Calculated properties

Calculations on Rh2Zn5 [R-3m] with r2SCAN meta-GGA yield a mass that the first step gives off as Zn of 12.3 %.

Calculations on RhZn5 [Immm] with r2SCAN meta-GGA yield a mass that the first step gives off as Zn of 30.4 %.